unsupported (111) nanosheet of 5 cation layers taken from the cubic P4̄3m polymorph of ZrO₂, at -1.5% biaxial strain, bare, held to its symmetry
functional: r2SCAN+rVV10
remark: not checked against measurements
total energy of the uncleaved crystal at matching strain relative to that of undeformed monoclinic bulk (space group P21/c): 101.2 meV per cation

freestanding HfO₂ membrane with (110) faces and 6 cation layers, derived from the tetragonal P42/nmc polymorph, indexing cell 3.6 × 3.6 × 5.2 Å, biaxial strain: -3%, adsorbates: none
functional: PBEsol on r2SCAN+rVV10 geometries
remark: not checked against measurements
total energy of the uncleaved crystal at matching strain relative to that of undeformed monoclinic bulk (space group P21/c): 225.4 meV per cation